Calculated properties

* PdHF<sub>6</sub> (C2/m), (001)-plane biaxial strain: -1.5%: r2SCAN+D3(BJ) first-shell Pd bond distance (max.) 1.938 Å, strain perpendicular to the (001) plane 0.497 %
* Pd<sub>3</sub>TaTeSe<sub>7</sub> (Pm), -2.4% [001] uniaxial strain: r2SCAN+D3(BJ) (remark: doubtful) first-shell Pd bond distance (max.) 3.193 Å
* BaPdAgBiSb (Pma2): DFT (r2SCAN) first-shell Pd bond distance (max.) 2.842 Å
* PdNiGe2 (P21/m), -2.4% uniaxial strain along [001]: DFT (r2SCAN) first-shell Pd bond distance (max.) 2.909 Å, mean strain normal to the load axis 0.862 %
* CoCu<sub>5</sub>Pd<sub>3</sub> (Imm2), at a pressure of 5 GPa: DFT (PBEsol) first-shell Pd bond distance (max.) 2.666 Å, volumetric change -2.568 %
* RuPdNi<sub>2</sub>B<sub>2</sub> (Fmm2), (010)-plane biaxial strain: -1.6%: DFT (r2SCAN) first-shell Pd bond distance (max.) 2.811 Å, strain perpendicular to the (010) plane 1.438 %
* Co2Pd6Ni (Fmmm), -0.75% biaxial strain in the (001) plane: DFT (r2SCAN) first-shell Pd bond distance (max.) 2.831 Å, strain perpendicular to the (001) plane 0.956 %
* PdSn<sub>4</sub> (Ccce), +2% [100] uniaxial strain: DFT (r2SCAN) first-shell Pd bond distance (max.) 2.817 Å, mean strain normal to the load axis -0.639 %
* Mg<sub>2</sub>Ag<sub>3</sub>PdAl<sub>4</sub> (P1): DFT (r2SCAN) first-shell Pd bond distance (max.) 3.053 Å
* MnP-type PdGe (Pnma), -1.2% biaxial strain in the (001) plane: DFT (r2SCAN) first-shell Pd bond distance (max.) 2.997 Å, strain perpendicular to the (001) plane 1.361 %
* C6H12N2PdS4 (P-1), -3% biaxial strain in the (100) plane: HSE06+D3 first-shell Pd bond distance (max.) 2.329 Å, strain perpendicular to the (100) plane 4.484 %
* PdAgBr<sub>6</sub> (C2/m), (001)-plane biaxial strain: +0.5%: r2SCAN+D3(BJ) first-shell Pd bond distance (max.) 2.511 Å, strain perpendicular to the (001) plane -0.207 %
* PdSn<sub>3</sub> (Cmce), (100)-plane biaxial strain: +3%: DFT (r2SCAN) first-shell Pd bond distance (max.) 2.935 Å, strain perpendicular to the (100) plane -2.388 %